Computed values

crystal; symmetry; system; theory; remark; result
gaseous Ru(CO)4(SMe2); -; name: tetracarbonyl(dimethyl sulfide)ruthenium; G0W0@ωB97X-D3(BJ)//ωB97X-D3(BJ); not checked against measurements; "binding energy of occupied level 13 counted down from the HOMO, degenerate levels counted once 16.3 eV; binding energy of occupied level 14 counted down from the HOMO, degenerate levels counted once 18.4 eV; binding energy of occupied level 15 counted down from the HOMO, degenerate levels counted once 18.8 eV; binding energy of occupied level 16 counted down from the HOMO, degenerate levels counted once 20.7 eV; binding energy of occupied level 17 counted down from the HOMO, degenerate levels counted once 23.7 eV; binding energy of occupied level 18 counted down from the HOMO, degenerate levels counted once 26.1 eV"
antipolar orthorhombic (Pbca) ZrO2 with Zn on 3.12% of the cation sites and W on 3.12% of the cation sites; -; stress-free, one quasi-random Zr30ZnWO64 cell; PBEsol; not checked against measurements; E − E_Pca2_1 -10.5 meV per formula unit
bare Pnma-NiSi(010) (shortest cell edge along b); -; "C atom (bonded to 3 H and O; one of 4 alike) of intact adsorbed Ti(OMe)4, coverage 0.89 per nm²"; RPBE ΔSCF on r²SCAN+rVV10 geometries; "not checked against measurements; the thin slab distorts; the surface is metastable, as it has a lower form; partly dissociated, with a bond stretched by over 18%"; core-level C 1s binding-energy shift (relative to C bonded to 3 H and O in gaseous Ti(OMe)4, after adding the adsorbate-free surface's work function) -0.56 eV
hydroxyl-terminated hexagonal La2O3(0001) with a surface OH density of 10.0 nm⁻²; -; "surface O atom (bonded to H and 3 La; donating an H bond to O; 0.1 Å below the adsorbate-free surface's top heavy atom) beside the adsorbed product of the step O-H* + O-Hf(C5H5)(NMe2)2* → (O)2Hf(C5H5)(NMe2)* + HNMe2 (earlier: HfCp(NMe2)3 binds at O-H and loses NMe2 as HNMe2), coverage 0.83 per nm²"; r²SCAN ΔSCF on r²SCAN+rVV10 geometries; "its lab check passed, but had no case like this; one of several forms of this termination; the surface is metastable, as it has a lower form; the product may have lower forms; a little less sure, as it converged slowly"; O 1s binding energy (referenced to the vacuum level of the adsorbate-free surface, calibrated to one measured line) 533.96 eV
W; Im-3m; randomly placed Cu atoms on W sites, 3.0 per 100 lattice sites; LDA on PBEsol geometries; -; N(EF) 0.48 states/(eV atom)
polar orthorhombic (Pca21) ZrO2 with Ga on 12.5% of the cation sites and compensating vacancies on 3.12% of the O sites; -; (111) film at 0% biaxial strain, one quasi-random Zr28Ga4O62 cell; r²SCAN+rVV10; the polar phase is strongly distorted; "volume per cation 33.71 Å³; average polar anion displacement relative to the fluorite structure 0.178 angstrom; σin-plane, mean (+ tensile, − compressive) 0.2 GPa"
Ho-doped polar orthorhombic HfO2 (Pca2₁) with Ho on 6.25% of cation sites and charge-compensating vacancies on 1.56% of O sites; -; stress-free, one quasi-random Hf30Ho2O63 cell; r²SCAN+rVV10; -; "mean static dielectric constant at fixed strain 21.0; κ along the long axis a (static, fixed strain) 18.6; constant-strain static dielectric constant, b-axis component 22.3; polar-axis (c) static dielectric constant, strain-clamped 22.1"
the gas-phase protolysis RuCp2 + HBr → RuCpBr + CpH; -; -; transition-state theory with Eckart tunneling on ωB97M-V//ωB97X-D3(BJ); this method missed its lab check on rates; "log10 of the per-collision reaction probability at 100 °C in the high-pressure limit -22.4; log10 of the per-collision reaction probability at 200 °C in the high-pressure limit -18.3; log10 of the per-collision reaction probability at 300 °C in the high-pressure limit -15.7; log10 of the per-collision reaction probability at 400 °C in the high-pressure limit -13.8"